DFT results

Formula  Symmetry  Case  Functional  Result
ordered Hg0.4Cd0.6Se0.2S0.8  I-4m2, #119  (1 0 0) surface plane, terminated by Hg2Cd3SeS4 over Hg2Cd3SeS4  r2SCAN+rVV10  outer atoms move out from slab middle (Hg) -0.52 Å; outer atoms move out from slab middle (Cd) -0.50 Å; outer atoms move out from slab middle (Se) 0.35 Å; outer atoms move out from slab middle (S) 0.14 Å
phase Egg (AlHO4Si)  -  (1 0 -2) surface plane, terminated by O over O and SiH  r2SCAN meta-GGA  outer atoms move out from slab middle (O) 0.03 Å
In2PdYb  Cmcm, #63  (1 0 0) surface plane, terminated by In2PdYb over In2PdYb  r2SCAN meta-GGA  outer atoms move out from slab middle (Yb) -0.15 Å; outer atoms move out from slab middle (Pd) -0.13 Å; outer atoms move out from slab middle (In) 0.05 Å
beta-C2O4Rb2  -  (1 1 1) surface plane, terminated by O over Rb  r2SCAN meta-GGA  outer atoms move out from slab middle (O) -0.37 Å
Ag2Yb  I4/mmm, #139  (1 1 0) surface plane, terminated by Ag2Yb over Ag2Yb  r2SCAN meta-GGA  outer atoms move out from slab middle (Ag) -0.13 Å; outer atoms move out from slab middle (Yb) 0.13 Å
As2CaSrZn  Cmc2_1, #36  (1 0 0) surface plane, terminated by As2CaSrZn over As2CaSrZn  r2SCAN+rVV10  outer atoms move out from slab middle (Sr) -0.06 Å; outer atoms move out from slab middle (Ca) -0.17 Å; outer atoms move out from slab middle (Zn) -0.16 Å
Ba2CaMgAl2F14  C2/c  (310) surface, ending in half a plane of F over 3 F, half a plane of F and 2 F  r2SCAN meta-GGA  outer atoms move out from slab middle (F) -0.47 Å
Hf2In3Ir2Ti  Amm2, #38  (0 1 0) surface plane, terminated by a half-occupied layer of TiIn over In  r2SCAN meta-GGA  outer atoms move out from slab middle (Ti) -0.53 Å; outer atoms move out from slab middle (In) 0.07 Å
NbFeGe  Amm2  (120) surface, ending in half a plane of Fe over Nb  r2SCAN meta-GGA  outer atoms move out from slab middle (Fe) -0.27 Å
InSe  I4/mmm  (001) surface, ending in In over Se  r2SCAN meta-GGA  outer atoms move out from slab middle (In) -0.06 Å
S4SiSnSr  P2_1/m, #11  (0 0 1) surface plane, terminated by Sn over S  r2SCAN meta-GGA  outer atoms move out from slab middle (Sn) -0.73 Å
ordered Zr0.5Ti0.5N  R-3m, #166  (10-11) surface plane, terminated by a half-occupied layer of Ti over N  r2SCAN meta-GGA  outer atoms move out from slab middle (Ti) -0.34 Å
Sb2SnTe4  R-3m, #166  (0001) surface plane, terminated by Te over Sb  r2SCAN+rVV10  outer atoms move out from slab middle (Te) -0.02 Å
C3Ce2Mo2  C2/m, #12  (3 1 -1) surface plane, terminated by Mo over Ce2C3  r2SCAN meta-GGA  outer atoms move out from slab middle (Mo) -0.24 Å
Ag2LaSi2  I4/mmm, #139  (1 0 1) surface plane, terminated by a half-occupied layer of La over Ag  r2SCAN meta-GGA  outer atoms move out from slab middle (La) -0.30 Å
LaPtZn3  Cmcm, #63  (1 1 0) surface plane, terminated by Zn over La  r2SCAN meta-GGA  outer atoms move out from slab middle (Zn) -0.06 Å